DFT results

compound & space group & case & method & largest ratio of power factor to scattering time at 300 K [×10¹⁰ W/(m K² s)] & largest ratio of power factor to scattering time at 600 K [×10¹⁰ W/(m K² s)] & largest ratio of power factor to scattering time at 900 K [×10¹⁰ W/(m K² s)] \\
\hline
Sr$_{3}$AgSbO$_{6}$ & R-3c, No. 167 & holes & HSE06 with spin–orbit coupling & 15 & 18 & 17 \\